Simulation summary

cyclo[C(CH2)CHCHCHCH] adsorbed on Ir(100) | r2SCAN+rVV10//rev-vdW-DF2 (remark: the same calculation in rev-vdW-DF2 missed its lab check) | adsorption energy E_ads (negative = bound) -4.88 eV | ΔE_f [CH4(g)/H2(g) reference] 3.96 eV
the reaction Hf(N(CH3)2)2(NH2)(Cp)* → Hf(HN(CH3)2)(N(CH3)2)Cp(NH)* on Hf/N-terminated HfN(100) | rev-vdW-DF2 (remark: this method missed its lab check; a much lower path may exist) | intrinsic activation energy of the surface step, from the adsorbed reactant 1.75 eV
α-AlF3, S replacing F, chemical potentials referenced to the elemental phases | HSE06 (remark: an unsure finite-size correction; not checked against measurements) | formation energy in the +5 charge state with the Fermi level at the valence band maximum -4.88 eV
α-cristobalite SiO2(101) with 4.9 single silanols per nm², band of the bend of CH bonded to two C and Ru (mixed with the C-C stretch of CH bonded to two C and Ru; wag of CH2 bonded to two C; the highest in wavenumber of 8 such; 2 modes per cell) at the reacting site after the step Ru(chd)(CO)3 → Ru(chd)(CO)2* + CO (chd = 1,3-cyclohexadiene), 1.6 nm² cell | rev-vdW-DF2 (remark: not checked against measurements; the product may have lower forms) | per-cell infrared absorption intensity for light polarized normal to the surface 3.5 km/mol
diffusion of O along the (10-12)[1-210] symmetric tilt GB in hcp Ti | PBEsol (remark: the same calculation in r2SCAN missed its lab check; not relaxed in its magnetic state) | sum of migration energy along [1-210] and any defect formation energy 1.41 eV | sum of migration energy along [10-1-1] and any defect formation energy 1.75 eV | activation energy in the easiest direction minus the bulk value -0.79 eV | activation energy in the easiest direction minus the bulk value, plus the segregation energy -0.87 eV
4H-SiC, complex formed by S replacing C and O in an interstitial position, lowest-energy configuration for each charge state | DD-r2SCAN (remark: not checked against measurements) | lowest principal elastic dipole moment at charge 0 (positive sign: defect expands the lattice) 24.3 eV | intermediate eigenvalue of the elastic dipole tensor in charge state 0 (positive for lattice expansion) 25.6 eV | largest principal value of the elastic dipole tensor in charge state 0 (positive for lattice expansion) 29.1 eV
amorphous In-Zn oxide (In:Zn = 2:1), O atom (neighbours Zn at 1.92 Å (which has 3 O), In at 2.06 Å (6 O), In at 2.09 Å (4 O); 2.63 Å from the defect) at an O vacancy (charge +2; the missing O was bonded to 3 In; nearest metals In at 2.4 Å, In at 2.5 Å, Zn at 2.8 Å, In at 3.2 Å and In at 3.4 Å), 1 eV broadening, energy scale calibrated to ZnO's measured peak | r2SCAN with a full core hole (remark: not checked against measurements; a learned potential made the glass) | cross section at the 1st of 3 maxima in the O K-edge NEXAFS spectrum 0.96 Mb | O K-edge XAS peak cross-section (peak 2 of 3) 0.63 Mb | O K-edge XAS peak height (absolute cross section, 3rd of 3 peaks) 0.58 Mb
C on O's site with added H near the interface of amorphous Al2O3 on β-Ga2O3(-201), 3.4 Å into the β-Ga2O3 from interface 1 | HSE06 (remark: one site in one model) | net spin moment of the cell at charge +2 1 μ_B | max. Hirshfeld spin per atom (C, q = +2) 0.51 μ_B
Ba,Ta-codoped polar orthorhombic Hf0.5Zr0.5O2 (Pca2₁) with 3.12% Ba and 6.25% Ta on the cation sites, zero external stress, single Zr15Hf14Ta2BaO64 SQS cell, concerted ferroelectric switching via tetragonal geometry | LDA (remark: not checked against measurements) | energy barrier for polarization reversal 49.5 meV per formula unit | ΔE between final and initial polarization states, E_final − E_initial, with dopants kept on their original sites -7.7 meV per formula unit | P_s = ΔP/2 along the c axis 57.0 μC cm⁻²
gas-phase reaction SiH(CH3)3 + PH3 → CH3Si(CH3)2PH2 + H2 | PBE0-D3(BJ)//ωB97X-D3(BJ) | enthalpy of reaction at 298 K -16.4 kJ/mol
clean α-Al2O3(0001) slab, surface O atom (bonded to 3 Al, and to C of the adsorbate; 0.1 Å below the adsorbate-free surface's top heavy atom) beside intact adsorbed CH2, adsorbed at an areal density of 0.73/nm² | PBEsol ΔSCF on r2SCAN+rVV10 geometries | O 1s binding energy (referenced to the vacuum level of the adsorbate-free surface, calibrated to one measured line) 537.00 eV | binding energy offset of the oxygen 1s photoemission peak from the substrate's own peak 1.53 eV
wurtzite GaN in P6_3mc, complex formed by Sn replacing Ga and a missing Ga atom, charge 0, spin 1, about Cs symmetry, nucleus: N with 3 Ga at 1.87 to 1.88 Å, 3.51 Å from the atom with the most spin | r2SCAN on HSE06 geometries | ¹⁴N nuclear quadrupole coupling constant -1.60 MHz | net unpaired spin inside the atomic Voronoi polyhedron 0.092 electrons